First-principles data

Crystal	Space group	System	Method	Wavenumber of the lowest-lying optical phonon at the Brillouin zone centre (negative if imaginary) [cm⁻¹]
hexagonal Hf6PtAl2	P-62m, no. 189	8 GPa	DFT-PBEsol	85.19
hexagonal CaAuB	P-6m2, no. 187	-	DFT-PBEsol	148.4